Calculated properties

According to GGA-PBE, a sheet of 1T-PtSe2 (space group P-3m1) (1 layer) (remark: doubtful: it includes the strain energy of another functional's geometry) has a formation energy of -0.39 eV per atom.
According to LDA, SrAu2O4 (space group I41/a) (remark: doubtful: it includes the strain energy of another functional's geometry) has a formation energy of -1.38 eV per atom.
According to MACE-MPA-0+D3(BJ) (machine-learned potential), ordered Sb2S1.5Se1.5 (space group P21/m) has a formation energy of -0.33 eV per atom.
At the GGA-PBE level, Cd3HgZnTe5 (space group R3m) shows a formation energy of -0.39 eV per atom.
According to LDA, ordered In0.25Al0.75As0.5Sb0.5 (space group Pm) has a formation energy of -0.27 eV per atom.
According to PET-OMat-S (machine-learned potential), SnCdBr4 (space group C2/m) (remark: doubtful: it includes the strain energy of another functional's geometry) has a formation energy of -0.95 eV per atom.
According to GGA-PBEsol, ordered Mg0.5Zn0.25Cd0.25WO4 (space group C2) has a formation energy of -2.23 eV per atom.
At the PBE+D3(BJ) level, WMoS2Se2 (space group Cm) shows a formation energy of -0.81 eV per atom.
At the GGA-PBEsol level, Tl2Na8Cl7FBr2 (space group Pm) shows a formation energy of -1.69 eV per atom.
According to PW91, MoP (space group P-6m2) (remark: doubtful: it includes the strain energy of another functional's geometry) has a formation energy of -0.68 eV per atom.
At the PET-OMAD-S+D3(BJ) (machine-learned potential) level, ordered In0.5Ga0.5As (space group Amm2) shows a formation energy of -0.18 eV per atom.
According to LDA, ThGeSe (space group I4/mmm) (remark: doubtful: it includes the strain energy of another functional's geometry) has a formation energy of -1.31 eV per atom.